{"compound": "antiparallel (AP) bilayer HfS2 at 50% of the sliding displacement from AbC/AcB to AbC/BaC", "system": "out-of-plane pressure of 1 GPa, stacking labeled bottom to top, anions in uppercase", "method": "LDA", "remark": "not checked against measurements", "relative enthalpy H_rel (reference: AbC AcB stacking) [meV per unit cell]": 15.88, "perpendicular distance between facing atomic planes of neighbouring layers [Å]": 2.853}
{"compound": "bilayer ZrSe2 in the antiparallel AbC CbA configuration", "system": "out-of-plane pressure of 2 GPa, stacking labeled bottom to top, anions in uppercase", "method": "rev-vdW-DF2", "remark": "not checked against measurements; sensitive to the choice of valence shells", "relative enthalpy H_rel (reference: AbC AcB stacking) [meV per unit cell]": 140.92, "perpendicular distance between facing atomic planes of neighbouring layers [Å]": 3.312}
{"compound": "bilayer PtSe2 in the antiparallel AbC CbA configuration", "system": "out-of-plane pressure of 4 GPa, stacking labeled bottom to top, anions in uppercase", "method": "HSE06-D3(BJ) on r2SCAN+rVV10 geometries", "remark": "not checked against measurements; sensitive to the layer spacing, which this method didn't relax", "relative enthalpy H_rel (reference: AbC AcB stacking) [meV per unit cell]": 470.37}